Computed values

- ReRuB in No. 65: r2SCAN enthalpy of formation 0.24 eV atom⁻¹
- MnTiGeO₅ in No. 2: r2SCAN+U magnetization M 0.00 μB/atom
- BiVTeO6 in P-421m: r2SCAN high-frequency dielectric constant ε_∞ (r2SCAN) 5.50
- Y₂Ag₇O₂Br₇Cl₂ in No. 139, gap: HSE06, wavelength: 198, period: 103, width: 31, height: 154: r2SCAN with the gap of HSE06, with independent particles n_film(198 nm) 2.18, optical constant k of the film at 198 nm 1.21